Computed values

At the DFT-PBEsol level, ordered Cd0.5Zn0.5Sc2O4 in F-43m (remark: doubtful) shows a hole effective mass (harmonic mean over directions) of 0.909 m₀.
At the DFT-r2SCAN level, HfGeSi2O8 in P3m1 shows a length of lattice vector a of 5.557 Å, a length of lattice vector c of 9.284 Å, a D_calc of 2.911 g/cc and a mean nearest-neighbour distance of 1.653 Å.
At the DFT-PBE level, Sn3MoS8 in R-3m shows a volume per atom of 24 Å³/atom.
At the r2SCAN0 level, NiPtHf2Ge2 in P-4m2 (+1% (001) biaxial strain) shows a calculated direct band gap of 1.706 eV.
At the PBE+D3(BJ) level, ReWSe4 in P-6m2 shows a mean density of states in a window of roughly ±0.2 eV centred on EF of 0.549 states/eV per atom, a near-EF spin polarization of 10.96 % and a maximum local spin moment of 0.322 μ_B.
At the PET-OMat-S (machine-learned potential) level, CuCdGa4Bi4 in C222 (at 4.5 GPa) shows a volume per atom of 24 Å³/atom.
According to DFT-PBEsol, Ti3SiO8 in C2 has an average nearest-neighbor distance at the 4-coordinate Ti site of 1.800 Å.
According to r2SCAN+rVV10, 4H-SiC (relaxed from P63mc) (remark: doubtful: it includes the strain energy of another functional's geometry) has a structural energy difference relative to the P3m1 form of -0.09 meV/atom.
At the PBE+D3(BJ) level, BiSbTe3 in P2_1/m (-1% (001) biaxial strain) shows a longest Te bond length in the first coordination shell of 3.221 Å.
At the PET-OMat-S+D3(BJ) (machine-learned potential) level, NaMgLaMoO6 in F-43m (remark: without LO-TO splitting) shows a highest Γ-point phonon frequency of 852 1/cm.
According to DFT-PBE, Sn2CuPt in P-3m1 has a mean density of states in a window of roughly ±0.2 eV centred on EF of 0.365 states/eV per atom and an average vF of 9.083 10⁵ m/s.
According to DFT-r2SCAN, ordered Cd0.5Hg0.5S0.5Se0.5 in P3m1 (-3% (0001) biaxial strain) (remark: without LO-TO splitting) has a highest Γ-point phonon frequency of 266 1/cm.